Computed values

Crystal & Symmetry & Method & Remark & Highest Γ-point phonon frequency [cm⁻¹] \\
\hline
La$_2$AuCu & Pm & PET-OMat-S (machine-learned potential) & without LO-TO splitting & 117 \\